{"compound": "lone Sb ad-atom directly on TiN(100), with no layer in between", "system": "adsorbed without reacting with the surface", "method": "r²SCAN+rVV10", "remark": "this method missed its lab check", "−E_ads, relative to the free atom (positive for stable adsorption) [eV]": 2.68}
{"compound": "gaseous Ta(NtBu)(NEt2)", "system": "name: (tert-butylimido)(diethylamido)tantalum", "method": "B2GP-PLYP-D3(BJ)//ωB97X-D3(BJ)", "singlet–triplet splitting ΔEST (triplet minus singlet, no ZPE) [eV]": 0.57}
{"compound": "Si–O scission by 2 HF(aq) in the Si(OH)2F-OSi(OH)3 cluster representing SiO2", "system": "with 3 extra water molecules treated explicitly, 1 mol L⁻¹ preassembled etchant, via an associative pathway", "method": "B3LYP-D4/C-PCM", "remark": "this method missed its lab check", "Gibbs energy change at 25 °C on going from the structure at the foot of the ωB97M-V barrier to the one at its top [kJ mol⁻¹]": 33.3}
{"compound": "bare molybdenum(110)", "system": "reaction SiH2(NEt2)2 → C8H21N2Si* + H* (by C-H scission; SiH2(NEt2)2 = bis(diethylamino)silane), 1.12 nm² periodic slab model", "method": "RPBE//r²SCAN+rVV10", "remark": "not checked against measurements", "ΔEr for forming the adsorbed products from the non-interacting reactants [eV]": -1.42}
{"compound": "wurtzite ZnO with Be on 41.7% of the cation sites", "system": "stress-free, one quasi-random Zn28Be20O48 cell", "method": "r²SCAN+rVV10", "average Born effective charge of Zn perpendicular to the c axis [e]": 2.00, "mean Z*33 of Zn (3 ∥ c) [e]": 2.09, "average Born effective charge of Be perpendicular to the c axis [e]": 1.92, "mean Z*33 of Be (3 ∥ c) [e]": 1.95, "average Born effective charge of O perpendicular to the c axis [e]": -1.97, "mean Z*33 of O (3 ∥ c) [e]": -2.03}
{"compound": "antipolar Pbca ZrO2 (211) slab in vacuum (4 cation layers)", "system": "Miller indices referred to a 10.1 × 5.3 × 5.1 Å cell, clean surface", "method": "r²SCAN on r²SCAN+rVV10 geometries", "remark": "not checked against measurements", "surface energy γ (mean of both faces) [J/m2]": 1.24, "ΔE vs. bulk monoclinic (P21/c) [meV per cation]": 481.3, "parent-crystal ΔE vs. bulk monoclinic (P21/c) [meV per cation]": 39.8, "magnitude of the vacuum-level step across the film [eV]": 0.00}
{"compound": "the gas-phase silylation Rh(CH2CHCH2)(CO)2 + Si2H6 → Rh(SiH3)(CO)2 + SiH3CH2CHCH2", "method": "ωB97M-V//ωB97X-D3(BJ)", "remark": "not checked against measurements", "enthalpy of the singlet transition state for step 2 of 2 relative to the separated reactants at 298 K [kJ mol⁻¹]": 15.0}
{"compound": "monoclinic HfO2", "space_group": "P21/c", "system": "Ni on Hf's site, net spin 2 μB at charge +2 and 1 μB at charge +1", "method": "HSE", "remark": "the same atoms are lower as another defect; the host itself traps this carrier about as well", "(2+/+) level relative to the valence band maximum [eV]": 0.33, "(2+/+) level's depth below the conduction band minimum [eV]": 5.39}
{"compound": "Si(100)-(2×1), with one Cl on each dimer atom, then modified (Cl replaced by F: 3.4 per nm²)", "system": "recoil ejection of SiF from the surface, kick along the outward normal to the group SiF as a whole, which has 3 Si-Si bonds to the surface and whose Si lies 1.93 Å below the highest atom, 1.18 nm² cell at 0 K, one trajectory after a recoil of 8.091 eV", "method": "r²SCAN molecular dynamics", "peak restoring force F_max on SiF [eV/Å]": 4.79, "SiF displacement along the outward normal at peak force [Å]": 1.18, "angle between the SiF velocity and the surface normal at the moment of escape [deg]": 27, "lateral KE of the ejected SiF as it comes clear [eV]": 0.13, "kinetic energy of SiF in its center-of-mass frame as it clears the surface [eV]": 0.12, "slab KE as the SiF fragment clears the surface [eV]": 0.67}
{"compound": "bare C54-TiSi2(001)", "system": "Si atom (bonded to 3 H and N, and to Si and Ti of the surface) of intact adsorbed trisilylamine, coverage 0.64 per nm²", "method": "PBEsol ΔSCF on r²SCAN+rVV10 geometries", "remark": "not checked against measurements; the thin slab distorts; the surface is metastable, as it has a lower form; at best metastable, as a reacted form is lower; a bond of the surface opens", "Si 2p3/2 core-level shift (CLS) referenced to Si coordinated by 3 H and N in gas-phase SiH3(NSi2H6), aligned to the vacuum level by adding the adsorbate-free surface's work function [eV]": -2.68}
{"compound": "oxygen vacancy in amorphous mixed Ga–Zn oxide, metal ratio Ga:Zn = 2:1", "system": "EF at the CBM, referenced to ½O2", "method": "r²SCAN", "remark": "a learned potential made the glass; not checked against measurements", "standard deviation across samples of the minimum formation energy plus long-range diffusion barrier, charge +2 [eV]": 0.13}
{"compound": "Si(001)-(2×1), otherwise clean, 1 subsurface Ga atom under the site", "system": "reaction Cl* + H* → HCl(g) (recombinative desorption) at neighbouring atoms of two dimers in one row (Si-Cl and Si-H), 2.36 nm² simulation cell", "method": "RPBE//r²SCAN+rVV10", "remark": "not checked against measurements", "net reaction energy to the desorbed, separated products [eV]": 2.05}